compound; space group; system; functional; remark; result
In-Ga-Zn oxide (amorphous, 5:1:3 metal atomic ratio); -; "H atom (neighbours Zn at 1.64 Å (which has 3 O), In at 2.33 Å (5 O); nearest O at 2.73 and 2.73 Å) at an O vacancy holding one H (charge +1; as H on metal; the missing O was bonded to 2 In and 2 Zn; nearest metals Zn at 1.7 Å, In at 2.5 Å, In at 2.7 Å, Zn at 2.8 Å and Ga at 3.1 Å)"; LAK on r2SCAN geometries; "such values missed their lab check, which had only other elements; a learned potential made the glass; includes a lasting rearrangement of the glass"; "²H C_Q 0.048 MHz; electric field gradient asymmetry parameter 0.02"
a-Ga-Zn-O (cation ratio Ga:Zn = 1:2); -; "Zn atom (bonded to 4 O; 2.78 Å from the defect) at an O vacancy (charge +2; the missing O was bonded to 2 Ga and 2 Zn; nearest metals Ga at 2.1 Å, Zn at 2.4 Å, Zn at 2.8 Å, Ga at 3.0 Å and Zn at 3.4 Å)"; HSE06 on r2SCAN geometries; "such values missed their lab check; a learned potential made the glass; includes a lasting rearrangement of the glass"; QCC C_Q for Zn-67 30.4 MHz
Ir(hfac)(CO)2 adsorbed on Ir(111); -; hfac: hexafluoroacetylacetonate; detailed balance with unit sticking on r2SCAN+rVV10//rev-vdW-DF2; the same calculation in rev-vdW-DF2 missed its lab check on binding energies; "log₁₀ of the desorption rate coefficient in s⁻¹ at 200 °C -18.9; log₁₀ of the desorption rate coefficient in s⁻¹ at 300 °C -12.2; log₁₀ of the desorption rate coefficient in s⁻¹ at 400 °C -7.5"
porous low-k organosilicate glass (SiCOH) with two methyl groups per three Si atoms (simulated as Si27C18O45H54); -; reaction Si-O + H2 → Si-H + H-O of one molecule with one Si-O bond, at one 1.63 Å bond picked as typical, with the attacked Si bonded to 3 O and 1 C, and the leaving O to 2 Si at an angle of 133° to the bond; r2SCAN on r2SCAN+rVV10 geometries; "not checked against measurements; the glass is a bond-switching model"; ΔE(free molecule + empty glass → pre-reaction complex) 0.00 eV
amorphous InGaZnO4 with a low mass density of 4.75 g cm⁻³; -; "O atom (bonded to 2 In and 1 Ga; 3.67 Å from the defect) at interstitial H (charge -1; as a hydroxyl; nearest metals In at 2.6 Å, Zn at 2.7 Å, In at 2.7 Å, Ga at 3.0 Å and Ga at 3.1 Å)"; r²SCAN; "such values missed their lab check; a learned potential made the glass; metals trap two of the electrons, and in HSE06 such forms are almost never as stable as charge +1"; "¹⁷O quadrupolar coupling constant C_Q 4.78 MHz; electric field gradient asymmetry parameter 0.44"
gas-phase ion-pair formation e⁻ + Ta(NtBu)(NEt2)2 → Ta(NtBu)(NEt2)⁻ + NEt2⁺ (rearranged) + e⁻; -; -; ωB97M-V//ωB97X-D3(BJ); not checked against measurements; thermochemical threshold at 0 K 8.36 eV
Si(OEt)4 adsorbed on bare RuAl(110); -; coverage 1.00 per nm², reacted: split into SiC6H15O3 (on Al and Ru) and C2H5O (on Al and Ru), 1 Si-O bond opened; rev-vdW-DF2; "the same calculation in r2SCAN+rVV10 missed its lab check; other products may be lower"; reactive adsorption energy E_ads vs. gas-phase adsorbate (more negative = stronger binding) -1.87 eV
an O vacancy holding one H in amorphous In-Ga-Zn oxide (In:Ga:Zn = 1:3:2); -; mean over sites; r²SCAN; "a learned potential made the glass; not checked against measurements; leaves out levels buried in the valence band, so may be too shallow; some of its traps are shallow in r2SCAN, and may ionise in a larger cell"; occupied Kohn–Sham defect level relative to the CBM, q = -1 -0.55 eV
unpassivated clean GaN(10-10) surface; -; "reaction SiH4(g) → SiH3* + H* (dissociative adsorption; SiH3 goes to the N atom and H to the Ga atom) at two bonded surface atoms (bare Ga and bare N), 1.32 nm² cell"; HSE06-D3(BJ)//r2SCAN+rVV10; r2SCAN+rVV10 missed its lab check on barriers; "energy barrier measured from the adsorbed state 0.13 eV; ETS − E(separated reactants) -0.44 eV; Ea,rev 2.22 eV; overall kinetic barrier (largest cumulative energy climb between any state and a later one) 0.13 eV"
SiMe3(NHSiMe3) adsorbed on Ge(100)-(2×1), with one Cl on each dimer atom; -; coverage 0.78 per nm², intact; r2SCAN+rVV10; -; "Q_Bader(adsorbate), net 0.03 e; adsorption-induced vacuum level shift -0.05 eV"
F on O's site in amorphous Ga-Zn oxide (Ga:Zn = 1:5); -; at an O site originally bonded to Ga at 1.87 Å, Zn at 2.02 Å, Zn at 2.03 Å, Zn at 2.12 Å; HSE06 (relaxed in HSE06); "a learned potential made the glass; not checked against measurements; one site in one model; the ion has left its site, so it's more like an interstitial near a neutral vacancy"; (+1/-1) thermodynamic transition level below the conduction band edge -0.35 eV
monoclinic ZrO2; P21/c; vacancy of O, charge -1, spin 1/2, on the O site with 4 Zr at a mean 2.21 Å, about C1 symmetry, nucleus: Zr with 6 O at 2.07 to 2.26 Å, 3.43 Å from the atom with the most spin; r2SCAN on HSE06 geometries; -; spin density integrated over the atom's Voronoi cell 0.079 electrons
decomposition of adsorbed Ta(NH2)Br2 to adsorbed Ta(NH2)Br and adsorbed Br on the nitrogen-terminated (10-11) face of ε-TaN; -; -; harmonic transition-state theory on optB88-vdW//rev-vdW-DF2; the same calculation in rev-vdW-DF2 missed its lab check on barriers; "base-10 logarithm of the forward reaction rate constant in s⁻¹ at 200 °C 11.0; base-10 logarithm of the forward reaction rate constant in s⁻¹ at 300 °C 11.2; base-10 logarithm of the forward reaction rate constant in s⁻¹ at 400 °C 11.3; lg(k_rev/s⁻¹) at 300 °C, site-normalised, unit coverages 6.2"
Si(100)-(2×1) with H-Si-Si-H surface dimers (one H per dimer atom); -; reaction GeCl4 → GeCl3* + Cl*, 1.18 nm² cell; HSE06-D3(BJ)//r2SCAN+rVV10; not checked against measurements; ΔE, separated reactants → adsorbed products -1.07 eV
O vacancy near the amorphous Al2O3/β-Ga2O3(-201) interface; -; 1.4 Å into the amorphous Al2O3 from interface 1, total charge +1, reaction: H in the O vacancy → the vacancy + H on a nearby anion; HISS + transition-state theory with a kT/h prefactor; "one path at one site in one model; the products have a lower arrangement; not checked against measurements"; "common logarithm of the zero-point-corrected back-reaction rate in s⁻¹ at 125 °C 2.0; common logarithm of the zero-point-corrected back-reaction rate in s⁻¹ at 400 °C 6.7"
O replacing one Se atom in an isolated Janus WSSe monolayer of 2H type; -; -; rev-vdW-DF2; -; stable charge state at midgap Fermi level 0.00 e
amorphous SiO2 with 4.1 OH/nm²; -; "reaction O-H* + HfCl4 → O-HfCl3* + HCl at a full inhibitor layer of methanesulfonic acid (bound by MeSO3H + OH* → CH3SO3* + H2O; 3.4 per nm²), less one molecule per cell,, 1.45 nm² cell, gas at 10 Pa"; transition-state theory on rev-vdW-DF2//r2SCAN+rVV10; "not checked against measurements; one patch of a glass that a learned potential made; the slab has a lower form; with estimated vibrations"; "Arrhenius activation energy at 250 °C, relative to the adsorbed state 0.78 eV; base-10 logarithm of the unimolecular rate constant from the adsorbed state in s⁻¹ at 250 °C 5.6; log10 of the reverse rate constant in s⁻¹ at 250 °C 11.3; log10 of the reactive sticking probability at 250 °C -3.7"
2D GeSe (monolayer, SnS prototype); -; at +4% strain along the zigzag axis with the other axis held, in a form with no polar shift, on the polar form's lattice; GGA-PBEsol; not checked against measurements; ΔE vs. the polar structure 36.90 meV per 4-atom cell
surface reaction CHC(O)O_ads → CC(O)O_ads + H_ads on single-crystal Mo(321); -; -; rev-vdW-DF2; this method missed its lab check; activation energy from the adsorbed reactant 0.42 eV
cation-anion co-doped m-ZrO2 (P21/c), Sc on 6.25% of cation sites, F on 3.12% of anion sites; -; stress-free, one quasi-random Zr30Sc2O62F2 cell; r2SCAN+rVV10; -; "cell angle beta 99.3 degrees; cell volume per cation 35.05 Å3"
the aqueous oxidation of the Ge-Si bond of Ge(OSiH3)2(SiH3)-SiH3 (a cluster model of SiGe under its native oxide) by HO2⁻; -; 3 further explicit waters, etchant at 1 mol/L, multistep oxidation; B3LYP-D4/C-PCM; "this method missed its lab check; ωB97M-V's barriers for Ge and SiGe are far above those from measured etch rates"; rise in G at 25 °C evaluated between the same two points as the ωB97M-V barrier 29.2 kJ mol⁻¹
perovskite modification of SrSnO3; -; (111) film at -2% biaxial strain, space group P21/c; HSE06 on r2SCAN+rVV10 geometries; not checked against measurements; calculated band gap 3.89 eV
amorphous WO3 with 4.1 OH per nm² (a model of tungsten's native oxide) versus amorphous SiO2 with 4.1 OH per nm²; -; "initial uptake of tricarbonyl(trimethylenemethane)ruthenium after the inhibitor butylphosphonic acid (100 Pa; a layer with a one-molecule gap in each cell wherever it stays), precursor at 10 Pa"; transition-state theory on optB88-vdW//r2SCAN+rVV10 (no better than guessing on published processes); "r2SCAN+rVV10 missed its lab check on sticking probabilities; first steps on ideal surfaces, not a film's selectivity; one patch of a glass that a learned potential made; the limits are for a further step that takes 1 s or no time; the reference surface relaxed to a lower form; the slab has a lower form; this approach missed its lab check on selectivity; uptake on SiO2 may be too high; uptake on oxidised W is rough"; "lower bound of log10 of the oxidized-W-to-SiO2 uptake-rate ratio at 250 °C 8.4; lower bound of log10 of the oxidized-W-to-SiO2 uptake-rate ratio at 350 °C 5.1; upper bound of the log10 uptake-rate ratio of oxidised W to SiO2 at 250 °C 10.5; upper bound of the log10 uptake-rate ratio of oxidised W to SiO2 at 350 °C 9.0"
surface reaction HI* + O* → OH* + I* on the Ni/Si-terminated NiSi(111) surface; -; -; rev-vdW-DF2; this method missed its lab check; Ea relative to separately adsorbed reactants 0.09 eV